{"compound": "3C-SiC", "system": "F substitutional on C, M_tot = 0 μ_B at q = +3, M_tot = 1 μ_B at q = +2", "method": "r2SCAN meta-GGA", "remark": "such barriers missed their lab check, and real ones can be far lower", "ΔEb for electron capture, q = +3 (classical, from potential energy curves along the configuration coordinate) [eV]": 1.65, "Marcus barrier for conduction-band electron capture by the +3 charge state [eV]": 1.16, "classical hole capture barrier at charge +2 from the configuration coordinate diagram [eV]": 0.29, "Marcus activation energy for hole capture by the defect in charge state +2 [eV]": 0.37}
{"compound": "wurtzite GaN", "system": "complex of a Ca substitutional on Ga and a Cd substitutional on Ga, M_tot = 0 μ_B at q = 0, M_tot = 1 μ_B at q = -1", "method": "HSE06 hybrid DFT", "remark": "the spin is unsure; may be a broken-symmetry spin state; the carrier's state changes on the way, so the curve is extrapolated; from an extrapolated curve; such barriers missed their lab check, and real ones can be far lower", "ΔEb for electron capture, q = 0 (classical, from potential energy curves along the configuration coordinate) [eV]": 1.84, "Marcus barrier for conduction-band electron capture by the 0 charge state [eV]": 2.28}
{"compound": "cubic Y₂O₃", "system": "Al substitutional on Y, at the Y site with 6 O neighbors (average distance 2.28 Å), spin moment 1 μB in the +1 charge state and 0 μB in the 0 charge state", "method": "HSE06 hybrid DFT", "remark": "the carrier changes its orbital on the way; such barriers missed their lab check, and real ones can be far lower", "ΔEb for electron capture, q = +1 (classical, from potential energy curves along the configuration coordinate) [eV]": 2.45}
{"compound": "zinc-blende SiGe", "space_group": "F4̄3m, #216", "system": "complex of a Ge vacancy and O in an interstitial position, alloy with ordered site occupancy, spin-only moment 0 μ_B at charge state 0, 1 μ_B at charge state -1, higher-energy metastable configuration at charge state -1", "method": "r2SCAN meta-GGA", "remark": "such barriers missed their lab check, and real ones can be far lower", "ΔEb for electron capture, q = 0 (classical, from potential energy curves along the configuration coordinate) [eV]": 0.10, "Marcus barrier for conduction-band electron capture by the 0 charge state [eV]": 0.11, "Marcus activation energy for hole capture by the defect in charge state -1 [eV]": 0.22}
{"compound": "monoclinic Ga₂O₃", "system": "complex of H in an interstitial position and interstitial O, M_tot = 1 μ_B at q = +2, M_tot = 0 μ_B at q = +1", "method": "HSE06 hybrid DFT", "remark": "the pair isn't bound at some charges; the host also self-traps holes; from an extrapolated curve; such barriers missed their lab check, and real ones can be far lower", "classical hole capture barrier at charge +1 from the configuration coordinate diagram [eV]": 0.07, "Marcus activation energy for hole capture by the defect in charge state +1 [eV]": 0.09}
{"compound": "monoclinic ZrO₂", "space_group": "P2₁/c, #14", "system": "N in an interstitial position, M_tot = 1 μ_B at q = +4, M_tot = 0 μ_B at q = +3, metastable state at q = +3", "method": "HISS", "remark": "one charge is never the lowest (negative U); the host also self-traps holes; such barriers missed their lab check, and real ones can be far lower", "classical hole capture barrier at charge +3 from the configuration coordinate diagram [eV]": 0.04, "Marcus activation energy for hole capture by the defect in charge state +3 [eV]": 0.04}
{"compound": "tetragonal SrTiO3", "space_group": "I4/mcm", "system": "vanadium (V, which isn't a vacancy) on Ti's site, net spin 1 μB at charge 0 and 2 μB at charge -1", "method": "DD-r2SCAN", "remark": "depends on the cell's size; may include a distortion of the host itself; such barriers missed their lab check, and real ones can be far lower", "ΔEb for electron capture, q = 0 (classical, from potential energy curves along the configuration coordinate) [eV]": 0.00, "Marcus barrier for conduction-band electron capture by the 0 charge state [eV]": 0.00, "classical hole capture barrier at charge -1 from the configuration coordinate diagram [eV]": 1.22, "Marcus activation energy for hole capture by the defect in charge state -1 [eV]": 0.59}
{"compound": "C", "space_group": "Fd3̄m, #227", "system": "complex of substitutional Ge and substitutional Mg, M_tot = 1 μ_B at q = -1, M_tot = 0 μ_B at q = -2", "method": "r2SCAN meta-GGA", "remark": "it has rearranged away from the named sites; the pair isn't bound at some charges; one charge would lose its carrier to a band; such barriers missed their lab check, and real ones can be far lower", "ΔEb for electron capture, q = -1 (classical, from potential energy curves along the configuration coordinate) [eV]": 0.09, "Marcus barrier for conduction-band electron capture by the -1 charge state [eV]": 0.09}
{"compound": "zincite (ZnO)", "system": "As substitutional on O, M_tot = 1 μ_B at q = 0, M_tot = 0 μ_B at q = -1", "method": "HSE06 hybrid DFT", "remark": "such barriers missed their lab check, and real ones can be far lower", "ΔEb for electron capture, q = 0 (classical, from potential energy curves along the configuration coordinate) [eV]": 0.00, "Marcus barrier for conduction-band electron capture by the 0 charge state [eV]": 0.00, "Marcus activation energy for hole capture by the defect in charge state -1 [eV]": 0.73}
{"compound": "anatase TiO₂", "space_group": "I4₁/amd, #141", "system": "Cr substitutional on Ti, M_tot = 2 μ_B at q = 0, M_tot = 3 μ_B at q = -1", "method": "HISS", "remark": "the carrier changes its orbital on the way; such barriers missed their lab check, and real ones can be far lower", "ΔEb for electron capture, q = 0 (classical, from potential energy curves along the configuration coordinate) [eV]": 0.27, "Marcus barrier for conduction-band electron capture by the 0 charge state [eV]": 0.34}
{"compound": "bixbyite In₂O₃", "system": "complex of a Zn substitutional on In and an In vacancy, 6-fold O-coordinated In site (mean distance 2.18 Å) and 6-fold O-coordinated In site (mean distance 2.19 Å), total magnetic moment 2 μB for q = 0 and 1 μB for q = -1", "method": "HSE06 hybrid DFT", "remark": "the carrier changes its orbital on the way; such barriers missed their lab check, and real ones can be far lower", "ΔEb for electron capture, q = 0 (classical, from potential energy curves along the configuration coordinate) [eV]": 0.11}
{"compound": "zinc-blende GaSb", "space_group": "F-43m", "system": "vacancy of Sb, net spin 1 μB at charge 0 and 0 μB at charge -1", "method": "DD-r2SCAN", "remark": "one charge is never the lowest (negative U); the same atoms are lower as another defect; one vibration describes it poorly; such barriers missed their lab check, and real ones can be far lower", "ΔEb for electron capture, q = 0 (classical, from potential energy curves along the configuration coordinate) [eV]": 0.07}
{"compound": "wurtzite AlN", "space_group": "P63mc", "system": "Sc on Al's site next to a vacancy of Al, net spin 1 μB at charge -2 and 0 μB at charge -3, in a metastable form at charge -2", "method": "r2SCAN meta-GGA", "remark": "such barriers missed their lab check, and real ones can be far lower", "ΔEb for electron capture, q = -2 (classical, from potential energy curves along the configuration coordinate) [eV]": 1.22, "Marcus barrier for conduction-band electron capture by the -2 charge state [eV]": 1.63}
{"compound": "rutile SnO2", "space_group": "P42/mnm", "system": "Al on Sn's site, net spin 1 μB at charge 0 and 0 μB at charge -1", "method": "r2SCAN meta-GGA", "remark": "such barriers missed their lab check, and real ones can be far lower", "ΔEb for electron capture, q = 0 (classical, from potential energy curves along the configuration coordinate) [eV]": 0.63}
{"compound": "α-Al2O3", "space_group": "R-3c", "system": "interstitial Cu, net spin 1 μB at charge +2 and 0 μB at charge +1", "method": "HSE06 hybrid DFT", "remark": "from an extrapolated curve; such barriers missed their lab check, and real ones can be far lower", "classical hole capture barrier at charge +1 from the configuration coordinate diagram [eV]": 0.37}
{"compound": "m-HfO₂", "system": "complex of a C substitutional on O and a La substitutional on Hf, at the O site with 3 Hf neighbors (average distance 2.08 Å), spin moment 0 μB in the +3 charge state and 1 μB in the +2 charge state", "method": "HSE06 hybrid DFT", "remark": "it has rearranged away from the named sites; from an extrapolated curve; such barriers missed their lab check, and real ones can be far lower", "ΔEb for electron capture, q = +3 (classical, from potential energy curves along the configuration coordinate) [eV]": 0.68}
{"compound": "α-quartz SiO₂", "system": "complex of a Mg substitutional on Si and an O vacancy, M_tot = 1 μ_B at q = -1, M_tot = 0 μ_B at q = -2, metastable state at q = -2", "method": "HSE06 hybrid DFT", "remark": "such barriers missed their lab check, and real ones can be far lower", "ΔEb for electron capture, q = -1 (classical, from potential energy curves along the configuration coordinate) [eV]": 0.05, "Marcus barrier for conduction-band electron capture by the -1 charge state [eV]": 0.08, "Marcus activation energy for hole capture by the defect in charge state -2 [eV]": 1.73}
{"compound": "hexagonal La₂O₃", "system": "vanadium substitutional on La, M_tot = 0 μ_B at q = +2, M_tot = 1 μ_B at q = +1", "method": "DD-r2SCAN", "remark": "the host also self-traps holes; such barriers missed their lab check, and real ones can be far lower", "classical hole capture barrier at charge +1 from the configuration coordinate diagram [eV]": 0.37, "Marcus activation energy for hole capture by the defect in charge state +1 [eV]": 0.31}
{"compound": "zinc-blende AlAs", "space_group": "F4̄3m, #216", "system": "H in an interstitial position, M_tot = 1 μ_B at q = 0, M_tot = 0 μ_B at q = -1", "method": "HSE06 hybrid DFT", "remark": "one charge is never the lowest (negative U); from an extrapolated curve; such barriers missed their lab check, and real ones can be far lower", "ΔEb for electron capture, q = 0 (classical, from potential energy curves along the configuration coordinate) [eV]": 0.14, "Marcus barrier for conduction-band electron capture by the 0 charge state [eV]": 0.24, "classical hole capture barrier at charge -1 from the configuration coordinate diagram [eV]": 0.01, "Marcus activation energy for hole capture by the defect in charge state -1 [eV]": 0.03}
{"compound": "HfZrO₄ (hafnium zirconium oxide)", "space_group": "Pc, #7", "system": "oxygen–zirconium divacancy, O position, neighbour shell 2 Hf + 1 Zr averaging 2.11 Å, spin moment 0 μB at q = +2, 1 μB at q = +1, metastable at q = +2", "method": "HISS", "remark": "a lower electronic state was found; one vibration describes it poorly; the host also self-traps holes; such barriers missed their lab check, and real ones can be far lower", "classical hole capture barrier at charge +1 from the configuration coordinate diagram [eV]": 0.45, "Marcus activation energy for hole capture by the defect in charge state +1 [eV]": 0.35}
{"compound": "β-Si₃N₄", "space_group": "P6₃/m, #176", "system": "complex of a C substitutional on Si and a Ge substitutional on Si, M_tot = 1 μ_B at q = -1, M_tot = 0 μ_B at q = -2", "method": "DD-r2SCAN", "remark": "from an extrapolated curve; such barriers missed their lab check, and real ones can be far lower", "classical hole capture barrier at charge -2 from the configuration coordinate diagram [eV]": 1.99}
{"compound": "ZrSiO4", "space_group": "I41/amd", "system": "vacancy of O, net spin 1 μB at charge -1 and 0 μB at charge -2, in a metastable form at charge -1", "method": "HSE06 hybrid DFT", "remark": "the spin is unsure; a lower electronic state was found; such barriers missed their lab check, and real ones can be far lower", "ΔEb for electron capture, q = -1 (classical, from potential energy curves along the configuration coordinate) [eV]": 0.05, "Marcus barrier for conduction-band electron capture by the -1 charge state [eV]": 0.04}
{"compound": "quartz-type GeO₂", "system": "Al substitutional on Ge, M_tot = 1 μ_B at q = 0, M_tot = 0 μ_B at q = -1", "method": "DD-r2SCAN", "remark": "the carrier changes its orbital on the way; such barriers missed their lab check, and real ones can be far lower", "ΔEb for electron capture, q = 0 (classical, from potential energy curves along the configuration coordinate) [eV]": 1.69, "Marcus barrier for conduction-band electron capture by the 0 charge state [eV]": 2.23, "Marcus activation energy for hole capture by the defect in charge state -1 [eV]": 0.29}
{"compound": "c-BN", "system": "B antisite on the N site, M_tot = 0 μ_B at q = +2, M_tot = 1 μ_B at q = +1", "method": "DD-r2SCAN", "remark": "a lower electronic state was found; the spin is unsure; such barriers missed their lab check, and real ones can be far lower", "classical hole capture barrier at charge +1 from the configuration coordinate diagram [eV]": 0.01, "Marcus activation energy for hole capture by the defect in charge state +1 [eV]": 0.02}
{"compound": "Si-I", "system": "interstitial Si, M_tot = 1 μ_B at q = +1, M_tot = 0 μ_B at q = 0, metastable state at q = +1", "method": "DD-r2SCAN", "remark": "one charge is never the lowest (negative U); one vibration describes it poorly; from an extrapolated curve; such barriers missed their lab check, and real ones can be far lower", "classical hole capture barrier at charge 0 from the configuration coordinate diagram [eV]": 0.00}
{"compound": "MgO (magnesium oxide)", "space_group": "Fm3̄m, #225", "system": "C substitutional on O, M_tot = 3 μ_B at q = +1, M_tot = 2 μ_B at q = 0", "method": "HSE06 hybrid DFT", "remark": "from an extrapolated curve; such barriers missed their lab check, and real ones can be far lower", "ΔEb for electron capture, q = +1 (classical, from potential energy curves along the configuration coordinate) [eV]": 1.72}
{"compound": "zinc-blende GaP", "space_group": "F-43m", "system": "Ag on Ga's site, net spin 1 μB at charge -1 and 0 μB at charge -2", "method": "DD-r2SCAN", "remark": "from an extrapolated curve; such barriers missed their lab check, and real ones can be far lower", "classical hole capture barrier at charge -2 from the configuration coordinate diagram [eV]": 1.31}